PBEsol predicts that GaBAsSb (P3m1, trigonal) has an electronic DOS in a window of about ±0.2 eV centered on the Fermi energy of 0.377 states/eV per atom and a mean carrier speed at the Fermi energy of 8.869 10⁵ m/s.

MACE-MPA-0 (machine-learned potential) predicts that GaInSc$_2$SiO$_8$ (Cm, monoclinic) has a lowest zone-centre optic mode frequency (negative when imaginary) of -87.18 1/cm.

PBE+D3 predicts that Cd$_2$SSe (R3m, rhombohedral) (+1.5% biaxial strain in the (0001) plane) has a calculated E$_g$ (direct) of 0.664 eV.

HSE06 predicts that ZnMgSeTe (Pmm2, orthorhombic) (+1.5% biaxial strain in the (001) plane, other dimensions held) has a calculated energy band gap of 2.17 eV.

PBEsol gives a sheet of molybdenum diselenide (MoSe$_2$) an EA of 3.78 eV.

vdW-DF-C09 predicts that CoMo$_3$ (Pm-3n, cubic) has a calculated energy band gap of 0.00 eV.

LDA gives Al$_3$GaAs$_4$ (R3m, rhombohedral) an average volume per atom of 22.6 Å3/atom.

MACE-MPA-0 (machine-learned potential) gives Ti$_3$HfSi$_4$ (P2$_1$/m, monoclinic) (P21/m order with 30% unlike pairs) a formation energy of -0.77 eV atom⁻¹.

PBE gives thallium tantalum selenide (Tl$_3$TaSe$_4$) (I-43m, cubic) an average volume per atom of 32.6 Å3/atom.

HSE06@PBE gives cubic double perovskite BiBa$_2$SbO$_6$ (+1.2% biaxial strain in the (001) plane) a calculated E$_g$ (direct) of 3.949 eV.

PBE+U predicts that CrTlS$_2$O$_8$ (P321, trigonal) has an average volume per atom of 15.9 Å3/atom.

optB86b-vdW gives ReMo$_2$WSe$_8$ (Pmm2, orthorhombic) (-1% biaxial strain in the (010) plane) an electronic DOS in a window of about ±0.4 eV centered on the Fermi energy of 0.218 states/eV per atom.

PBEsol predicts that platinum digermanide (PtGe$_2$) (Pnnm, orthorhombic) (remark: without LO-TO splitting) has an ω$_{max}$(Γ) of 249 1/cm.

PBEsol predicts that CuAl7 (Pmmm) has an electronic DOS in a window of about ±0.2 eV centered on the Fermi energy of 0.393 states/eV per atom.

PET-OMAD-S+D3(BJ) (machine-learned potential) gives NaKGeAs$_2$ (Ima2, orthorhombic) a lowest zone-centre optic mode frequency (negative when imaginary) of 61.78 1/cm.

PBE0@PBE gives GaInO$_3$ (R3c, rhombohedral) (+5.4% shear strain between [1-100] and [11-20]) a calculated energy band gap of 3.95 eV. Experimentally, unstrained GaInO3 (β-Ga2O3 type, C2/m) has a band gap of 3.3 eV (approximate).

PET-OMAD-S (machine-learned potential) predicts that B6PN5 (P31m) has an average volume per atom of 6.8 Å3/atom.

PBEsol gives GeSi$_3$ (R3m, rhombohedral) a conduction-band effective mass of 0.27 m₀.

WC predicts that zinc-blende SiSn has a directionally averaged hole effective mass (harmonic mean) of 0.081 m₀.

GFN1-xTB (tight binding) predicts that Ti$_4$GeC$_3$ (P-43m, cubic) has a G$_{VRH}$ of 22.25 GPa, a Young's modulus (Voigt–Reuss–Hill average) of 62.43 GPa, an elastic stiffness constant C$_{11}$ of 133.1 GPa, an elastic stiffness constant C$_{12}$ of 94.34 GPa, an elastic stiffness constant C$_{44}$ of 24.40 GPa and a Hill-averaged Poisson ratio of 0.403.

rev-vdW-DF2 gives MoSn$_3$Se$_4$Te$_4$ (P3m1, trigonal) a crystallographic density D$_x$ of 6.637 g cm⁻³, an average distance from each atom to its closest neighbor of 2.834 Å, a length of lattice vector a of 3.768 Å, a lattice parameter c of 26.01 Å and an average nearest-neighbor distance at the 6-coordinate Sn site of 2.980 Å.

HSE06@PBE gives ZrSi$_2$O$_6$ (C222, orthorhombic) (+1% uniaxial strain along [100]) a calculated E$_g$ (direct) of 6.955 eV.

r2SCAN gives yttrium scandate (YScO$_3$) (Pm-3m, cubic) (remark: doubtful: it includes the strain energy of another functional's geometry) a total energy with respect to the P3m1 structure of 391.6 meV per atom.

PBE+D3(BJ) predicts that TiHf$_2$Se$_6$ (P-3m1, trigonal) (remark: without LO-TO splitting) has an ω$_{max}$(Γ) of 279 1/cm.

PBE+U gives CuMnCrF6 (P-31c) a length of lattice vector a of 5.342 Å and a lattice parameter c of 9.324 Å.

HSEsol predicts that a sheet of In$_2$SeS has a calculated energy band gap of 2.31 eV.

WC predicts that PbHgMn$_4$ (P-6m2, hexagonal) (+2.4% biaxial strain in the (10-10) plane) has a net magnetic moment μ of 0.04 μB per atom.

PBEsol gives NbMoCSi (R3m) (-3.6% biaxial strain in the (11-20) plane) an electronic DOS in a window of about ±0.2 eV centered on the Fermi energy of 0.753 states/eV per atom, a mean carrier speed at the Fermi energy of 3.805 10⁵ m/s, a strain energy per atom of 31.18 meV per atom and a half-trace of the in-plane stress tensor (compression negative) of -10.94 GPa.

HSE06 predicts that a sheet of MoSeTe has a calculated E$_g$ (direct) of 1.921 eV.

BLYP gives In2Ga3PSb4 (R3m) an electronic DOS in a window of about ±0.2 eV centered on the Fermi energy of 0.092 states/eV per atom.

PBEsol gives a sheet of MoWTe$_4$ (-1% biaxial strain in its plane) an EA of 3.63 eV.

PBE predicts that PdRu5GeSi5 (P4mm) (remark: doubtful: it includes the strain energy of another functional's geometry) has a formation energy of -0.36 eV atom⁻¹.